First-principles data

When Li3Pt in Pmmm, no. 47 is calculated with TPSS, the atomic volume is 14.7 Å^3/atom.